First-principles data

- BuNH2 adsorbed on Mo(110), with half a layer of O in threefold hollows (2×1), coverage 0.89 per nm², intact: vdW-DF2 shortest N-Mo bond length between adsorbate and surface 2.44 Å